1. Ga5AlAs6 (P3m1): PBE+D3(BJ) (remark: doubtful: the gap is so narrow that the bands may be inverted) average electron effective mass 0.02 mₑ